First-principles data

BaMg3Te4 [Ama2]
functional: hybrid DFT (HSE06)
calculated least direct gap: 3.10 eV

Ge3O4F4 [P21/c]
functional: r2SCAN+rVV10
energy of formation: -2.20 eV/atom